Relaxed structures from a DFT study of HCO adsorbed on Ir(111) precovered with 1.9 (EtCp) per nm²

They can include metastable forms and reference structures, such as a clean host or a free molecule. Learned potentials proposed many of the starting structures, and made any amorphous part.

A slab (C21H27Ir150), relaxed in rev-vdW-DF2 with the first 100 atoms held:
198
Lattice="13.643 0 0 -6.8215 11.8152 0 0 0 30" pbc="T T F"
Ir 1.364 0.788 6
Ir 4.093 0.788 6
Ir 6.821 0.788 6
Ir 9.55 0.788 6
Ir 12.279 0.788 6
Ir 0 3.151 6
Ir 2.729 3.151 6
Ir 5.457 3.151 6
Ir 8.186 3.151 6
Ir 10.914 3.151 6
Ir -1.364 5.514 6
Ir 1.364 5.514 6
Ir 4.093 5.514 6
Ir 6.822 5.514 6
Ir 9.55 5.514 6
Ir -2.729 7.877 6
Ir 0 7.877 6
Ir 2.729 7.877 6
Ir 5.457 7.877 6
Ir 8.186 7.877 6
Ir -4.093 10.24 6
Ir -1.364 10.24 6
Ir 1.364 10.24 6
Ir 4.093 10.24 6
Ir 6.822 10.24 6
Ir 0 0 8.228
Ir 2.729 0 8.228
Ir 5.457 0 8.228
Ir 8.186 0 8.228
Ir 10.914 0 8.228
Ir -1.364 2.363 8.228
Ir 1.364 2.363 8.228
Ir 4.093 2.363 8.228
Ir 6.822 2.363 8.228
Ir 9.55 2.363 8.228
Ir -2.729 4.726 8.228
Ir 0 4.726 8.228
Ir 2.729 4.726 8.228
Ir 5.457 4.726 8.228
Ir 8.186 4.726 8.228
Ir -4.093 7.089 8.228
Ir -1.364 7.089 8.228
Ir 1.364 7.089 8.228
Ir 4.093 7.089 8.228
Ir 6.821 7.089 8.228
Ir -5.457 9.452 8.228
Ir -2.729 9.452 8.228
Ir 0 9.452 8.228
Ir 2.729 9.452 8.228
Ir 5.457 9.452 8.228
Ir 0 1.575 10.456
Ir 2.729 1.575 10.456
Ir 5.457 1.575 10.456
Ir 8.186 1.575 10.456
Ir 10.914 1.575 10.456
Ir -1.364 3.938 10.456
Ir 1.364 3.938 10.456
Ir 4.093 3.938 10.456
Ir 6.822 3.938 10.456
Ir 9.55 3.938 10.456
Ir -2.729 6.301 10.456
Ir 0 6.301 10.456
Ir 2.729 6.301 10.456
Ir 5.457 6.301 10.456
Ir 8.186 6.301 10.456
Ir -4.093 8.665 10.456
Ir -1.364 8.665 10.456
Ir 1.364 8.665 10.456
Ir 4.093 8.665 10.456
Ir 6.821 8.665 10.456
Ir -5.457 11.027 10.456
Ir -2.729 11.027 10.456
Ir 0 11.027 10.456
Ir 2.729 11.027 10.456
Ir 5.457 11.027 10.456
Ir 1.364 0.788 12.684
Ir 4.093 0.788 12.684
Ir 6.821 0.788 12.684
Ir 9.55 0.788 12.684
Ir 12.279 0.788 12.684
Ir 0 3.151 12.684
Ir 2.729 3.151 12.684
Ir 5.457 3.151 12.684
Ir 8.186 3.151 12.684
Ir 10.914 3.151 12.684
Ir -1.364 5.514 12.684
Ir 1.364 5.514 12.684
Ir 4.093 5.514 12.684
Ir 6.822 5.514 12.684
Ir 9.55 5.514 12.684
Ir -2.729 7.877 12.684
Ir 0 7.877 12.684
Ir 2.729 7.877 12.684
Ir 5.457 7.877 12.684
Ir 8.186 7.877 12.684
Ir -4.093 10.24 12.684
Ir -1.364 10.24 12.684
Ir 1.364 10.24 12.684
Ir 4.093 10.24 12.684
Ir 6.822 10.24 12.684
Ir 5.456 0.01 14.913
Ir 8.182 0.013 14.899
Ir 4.104 2.349 14.913
Ir 9.529 2.349 14.914
Ir 1.367 2.363 14.89
Ir 6.821 2.359 14.913
Ir 12.276 2.364 14.891
Ir -2.729 4.73 14.891
Ir 0.007 4.737 14.896
Ir 2.737 4.741 14.916
Ir 5.46 4.724 14.901
Ir 8.179 4.721 14.902
Ir -4.089 7.114 14.92
Ir -1.358 7.093 14.894
Ir 1.368 7.091 14.912
Ir 4.08 7.081 14.909
Ir 6.824 7.095 14.9
Ir -2.74 9.445 14.907
Ir 2.712 9.441 14.912
Ir 5.462 9.447 14.904
Ir -5.451 9.453 14.915
Ir 0.017 9.452 14.924
Ir -6.803 11.81 14.906
Ir -4.096 11.804 14.9
Ir 4.09 11.811 14.889
Ir 4.116 8.683 17.049
Ir -2.721 11.029 17.046
Ir 5.428 11.046 17.049
Ir -0.008 1.597 17.075
Ir 2.707 1.587 17.064
Ir 10.93 1.571 17.072
Ir -1.369 3.932 17.077
Ir 1.356 3.898 17.054
Ir 4.077 3.945 17.053
Ir 6.83 3.963 17.149
Ir 9.584 3.952 17.051
Ir -2.717 6.288 17.067
Ir -0.024 6.287 17.136
Ir 5.467 6.296 17.068
Ir 8.186 6.279 17.058
Ir -1.375 8.671 17.053
Ir 0.004 11.014 17.052
Ir 2.747 11.047 17.063
Ir 6.803 8.643 17.155
Ir 5.43 1.571 17.26
Ir 8.22 1.584 17.33
Ir 2.745 6.278 17.267
Ir -4.078 8.635 17.326
Ir 1.366 8.69 17.307
Ir -5.474 11.055 17.254
C 6.794 3.382 19.194
C 0.464 6.554 19.187
C 7.318 8.965 19.196
C 6.013 1.118 19.309
C 7.5 1.104 19.346
C 5.593 2.493 19.251
C 1.834 5.959 19.26
C 2.813 7.008 19.314
C 0.686 8.031 19.288
C -4.002 9.519 19.337
C 7.473 10.452 19.254
C -4.774 10.79 19.304
C 7.979 2.464 19.354
C 2.097 8.323 19.362
C 8.715 8.413 19.352
H -2.758 6.515 19.531
H 10.671 1.478 19.572
H 4.634 2.851 19.632
H 9.639 3.808 19.587
H 1.997 4.949 19.638
H 8.367 6.314 19.636
H 6.679 11.098 19.634
H 5.424 0.311 19.747
H -0.079 8.688 19.711
H -4.382 11.713 19.733
H 8.041 0.279 19.808
H 6.78 4.274 19.836
H -0.314 6.108 19.819
H 3.806 6.897 19.757
H 6.548 8.522 19.844
H -3.005 9.477 19.78
H 3.731 9.628 19.851
H 2.144 10.384 19.937
C 9.174 2.96 20.135
C 8.895 7.143 20.152
C 2.687 9.455 20.167
C 10.238 1.931 20.486
C -3.317 6.73 20.464
H 11.063 2.402 21.04
H -2.772 7.517 21.009
H 9.83 1.116 21.104
H 8.767 3.401 21.068
H -3.301 5.817 21.078
H 8.345 7.3 21.102
C 2.627 9.165 21.673
H 3.182 8.248 21.926
H 1.588 9.031 22.01
H 3.069 9.994 22.246
